Computed values

| Crystal | Symmetry | System | Method | Remark | Result |
|---|---|---|---|---|---|
| Zn4AlVO8 | P2/m | +0.8% uniaxial strain along [001] | MACE-MPA-0 (machine-learned potential) | - | strain energy 0.373 meV/atom; uniaxial stress σ (positive in tension) 1.406 GPa |
| α-sodium aluminum hydride | - | -4.5% (001) biaxial strain | DFT-PBE | - | strain energy 8.118 meV/atom; mean in-plane stress σ_∥ (positive = tensile) -2.558 GPa |
| ordered Hf0.5Zr0.5Se2 | #164 | -1% (0001) biaxial strain | PBE+D3(BJ) | - | strain energy 2.447 meV/atom; mean in-plane stress σ_∥ (positive = tensile) -1.451 GPa |
| YSc4AlN6 | Pm | +2.4% shear strain between [001] and [010] | DFT-PBEsol | - | strain energy 2.900 meV/atom; shear stress τ 3.418 GPa |
| WMoO6 | Amm2 | -2% biaxial strain in the (001) plane | DFT-PBEsol | - | strain energy 9.967 meV/atom; mean in-plane stress σ_∥ (positive = tensile) -5.700 GPa |
| Hf3NbN4 | #12 | -2.4% (010) biaxial strain | DFT-PBEsol | doubtful | strain energy 25.34 meV/atom |
| Co2InSb | #12 | -1.5% (100) biaxial strain | PET-OMAD-S (machine-learned potential) | - | strain energy 5.328 meV/atom; mean in-plane stress σ_∥ (positive = tensile) -3.642 GPa |
| Cs3KAg2Sb2 | #6 | -1.5% (001) biaxial strain | DFT-PBE | - | strain energy 0.711 meV/atom; mean in-plane stress σ_∥ (positive = tensile) -0.172 GPa |
| galena (lead(II) sulfide) | #225 | uniaxial [001] strain of +2.4%, laterally clamped | PET-MAD-S 1.6 (machine-learned potential) | - | strain energy 5.627 meV/atom; uniaxial stress σ (positive in tension) 2.693 GPa |
| InAl2PAs2 | #44 | +2.4% (010) biaxial strain | PET-MAD-S 1.6 (machine-learned potential) | - | strain energy 11.65 meV/atom; mean in-plane stress σ_∥ (positive = tensile) 3.197 GPa |
| ordered Sn0.4Ge0.6Se | #12 | (001) in-plane biaxial strain of +2%, no out-of-plane cell relaxation | rev-vdW-DF2 | - | strain energy 7.875 meV/atom; mean in-plane stress σ_∥ (positive = tensile) 2.366 GPa |
| Cu3Ni3In2Sb2 | #25 | -2.4% (001) biaxial strain | DFT-PBEsol | - | strain energy 9.938 meV/atom; mean in-plane stress σ_∥ (positive = tensile) -4.004 GPa |
| alpha-titanium | - | -2.4% (10-10) biaxial strain | GFN1-xTB (tight binding) | - | strain energy 15.07 meV/atom; mean in-plane stress σ_∥ (positive = tensile) -6.118 GPa |
| ordered AlP0.6As0.4 | #119 | -0.75% (110) biaxial strain | DFT-PBEsol | - | strain energy 0.903 meV/atom; mean in-plane stress σ_∥ (positive = tensile) -0.908 GPa |
| Fe2Co3Ni3 | #99 | +1.5% (110) biaxial strain | MACE-MPA-0 (machine-learned potential) | - | strain energy 5.323 meV/atom; mean in-plane stress σ_∥ (positive = tensile) 4.969 GPa |
| Ti3Ta3Ru4Cu2 | #164 | (0001) in-plane biaxial strain of +2.4%, no out-of-plane cell relaxation | DFT (r2SCAN) | doubtful | strain energy 25.51 meV/atom |
| ordered TiTe1.5S0.5 | - | atomically thin sheet, under an in-plane biaxial strain of +3% | WC | - | strain energy 9.048 meV/atom; mean in-plane stress (σ_xx + σ_yy)/2 (negative in compression) 1.696 N/m |
| InCrV2O8 | #12 | -1% (001) biaxial strain | PET-OMat-S (machine-learned potential) | - | strain energy 1.509 meV/atom; mean in-plane stress σ_∥ (positive = tensile) -1.813 GPa |
| Ga3AsSb2 | #44 | -0.5% uniaxial deformation along [010] | DFT-PBE | - | strain energy 0.191 meV/atom; uniaxial stress σ (positive in tension) -0.425 GPa |
| B20 cobalt monosilicide | - | -2% (001) biaxial strain | DFT (r2SCAN) | - | strain energy 12.90 meV/atom; mean in-plane stress σ_∥ (positive = tensile) -9.922 GPa |
| ordered Sn0.25Ge0.375Si0.375 | #8 | +0.8% uniaxial deformation along [001] | r²SCAN+rVV10 | - | strain energy 0.412 meV/atom; uniaxial stress σ (positive in tension) 0.784 GPa |
| Cu2InGaSe4 | #82 | +1.5% (001) biaxial strain | DFT-PBE | - | strain energy 2.059 meV/atom; mean in-plane stress σ_∥ (positive = tensile) 0.957 GPa |
| zirconium silicon sulfide | #129 | +1.6% uniaxial deformation along [100] | PET-MAD-S 1.6 (machine-learned potential) | - | strain energy 2.553 meV/atom; uniaxial stress σ (positive in tension) 2.944 GPa |
| YScIn2N4 | #166 | -1.5% uniaxial deformation along [11-20] | MACE-MPA-0 (machine-learned potential) | - | strain energy 2.113 meV/atom; uniaxial stress σ (positive in tension) -3.516 GPa |
| ordered Mg0.5Zn0.5O | #166 | +1% uniaxial deformation along [0001] | DFT (r2SCAN) | - | strain energy 0.873 meV/atom; uniaxial stress σ (positive in tension) 3.000 GPa |
| Zr2MoRh3 | R-3m | +3% biaxial strain in the (0001) plane | PET-OMat-S (machine-learned potential) | - | strain energy 26.67 meV/atom; mean in-plane stress σ_∥ (positive = tensile) 8.000 GPa |
| ordered Ge0.5Si0.5O2 | #113 | -1.2% (001) biaxial strain | PET-OMat-S (machine-learned potential) | - | strain energy 3.064 meV/atom; mean in-plane stress σ_∥ (positive = tensile) -4.805 GPa |
| BaSrHfZrO6 | #166 | uniaxial [1-100] strain of +2%, laterally clamped | PET-MAD-S 1.6 (machine-learned potential) | - | strain energy 4.921 meV/atom; uniaxial stress σ (positive in tension) 5.398 GPa |
| Li4PbSe2I2 | #123 | uniaxial [100] strain of +3.6%, laterally clamped | PET-MAD-S 1.6 (machine-learned potential) | - | strain energy 4.532 meV/atom; uniaxial stress σ (positive in tension) 1.425 GPa |
| ZrSiC2 | P63mc | +3% biaxial strain in the (0001) plane, other dimensions held | PET-OMat-S+D3(BJ) (machine-learned potential) | - | strain energy 25.14 meV/atom; mean in-plane stress σ_∥ (positive = tensile) 9.525 GPa |
| lanthanum niobate | #88 | +0.5% (001) biaxial strain | DFT (r2SCAN) | - | strain energy 0.551 meV/atom; mean in-plane stress σ_∥ (positive = tensile) 1.234 GPa |
| Sc3YIn2Ga3N9 | #157 | uniaxial [1-100] strain of -3%, laterally clamped | PET-MAD-S 1.6 (machine-learned potential) | - | strain energy 12.62 meV/atom; uniaxial stress σ (positive in tension) -12.42 GPa |